The reaction Mo(CO)6 → MoC6O6(CH3)* (in which the surface's Si-C bond parts, with what it took from the surface in brackets) on a-SiO2 surface terminated by 4.1 Si-CH3 nm⁻² (1.45 nm² cell, gas at 10 Pa) was studied in transition-state theory on optB88-vdW//r2SCAN+rVV10 (remark: r2SCAN+rVV10 missed its lab check on sticking probabilities; may include the release of crowding strain; one patch of a glass that a learned potential made; the slab may have a lower form; with estimated vibrations), where its log10 of the first-order rate constant for reaction of the adsorbed species, in s⁻¹, at 250 °C equals -20.0.